DFT results

formula, system, functional, remark, Ce-projected weight of the conduction-band edge [%], Ec(minority spin) − Ec(majority spin) [eV]
β-Ga2O3 (C2/m) with Ce on 1.67% of the Ga sites (6.3×10²⁰ cm⁻³), "periodic array of neutral dopants, site beside 6 O, at the undoped r2SCAN lattice, no spin-orbit coupling", TASK on r2SCAN geometries, "not checked against measurements; dopant states pin the Fermi level, so the carrier count is an estimate", 0.3, 0.003